Calculated properties

Within HSE06, a two-dimensional (2D) nanosheet of GeBi2Te4 [R-3m] (2 ML) is found to have a theoretical smallest direct gap of 0.989 eV. As measured, bulk GeBi2Te4 (trigonal, R-3m) has a band gap of 0.19 eV.
Within r2SCAN, TaNbV2O10 [Pm] is found to have an energy of mixing from TaVO5 and NbVO5 in the P2/m structure of 0.148 meV/atom.
Within r2SCAN, a neutral Al vacancy (site 2 of 2) in ScInAl2N4 [P3m1] (32-site supercell) is found to have a net spin moment of the cell of 3 μB and a largest spin moment on one atom of 0.561 μB.
A two-dimensional (2D) nanosheet of ZrSnSe4 [P2/m] (number of layers: 1) was studied in LDA, where its work function equals 6.04 eV.
A neutral Ga-on-P antisite defect in 3C-GaP (32-atom supercell, P-rich conditions) was studied in r2SCAN, where its formation energy equals 4.07 eV.
the WMo4 (010) surface [Fmmm] (film thickness 8.9 Å) was studied in PBE, where its density of states within about 0.2 eV of the Fermi level equals 0.896 states/eV per atom.
Within r2SCAN, L10 PdPt [P4/mmm] (remark: doubtful) is found to have a density of states within about 0.4 eV of the Fermi level of 1.471 states/eV per atom.
Within PBEsol, the HfTa2NbO8 (010) surface [Imm2] (film thickness 10.5 Å) is found to have a work function of 3.46 eV.
Within r2SCAN, Pb2Bi2Fe2ZrTiO12 [C2] (remark: not the ground state; doubtful) is found to have a hole mass (harmonic mean over directions) of 0.566 m_e.
Within LDA, Cd-site In in Li2AuCd [Fm-3m] (sublattice concentration 1/8) is found to have a density of states within about 0.4 eV of the Fermi level of 0.293 states/eV per atom.
Bi substituting for S (site 6 of 8) in NbWMo2S8 [P1] (1 in 16) was studied in PBE+D3(BJ), where its substitution energy equals 2.12 eV.
Within revPBE, ScZnAlO4 [R3m] (remark: doubtful) is found to have a hole mass (harmonic mean over directions) of 1.964 m_e.
the hcp Ni (11-20) surface [P63/mmc] (film thickness 7.5 Å) was studied in PBEsol, where its density of states within about 0.2 eV of the Fermi level equals 1.836 states/eV per atom, its spin polarisation near the Fermi level equals -81.35 % and its largest spin moment on one atom equals 0.808 μB.
A neutral O vacancy (3-fold site) in TiO2 [Pnma] (24-atom cell, O-rich) was studied in optB88-vdW (remark: doubtful: it includes the strain energy of another functional's geometry), where its formation energy equals 5.42 eV.
Within PBE+D3(BJ), a two-dimensional (2D) nanosheet of Hf2TiS6 [C2/m] (number of layers: 1) is found to have a theoretical band gap of 0.56 eV.
MgZnCd2O4 [Pm] was studied in r2SCAN, where its density equals 5.621 g/cm³, its mean distance to the nearest neighbour equals 2.026 Å, its lattice constant a equals 5.481 Å, its lattice constant b equals 3.397 Å, its lattice constant c equals 6.005 Å and its β of the conventional cell equals 90.12 °.